Calculated properties

Within PBEsol+U+V, pseudobrookite-type FeTi2O5 (element: Fe) is found to have a mean U_LR of 7.41 eV, an average metal–ligand intersite Hubbard V from linear response of 1.03 eV and a d-projected weight at the valence-band maximum (VBM) within PBEsol+U+V of 34 %.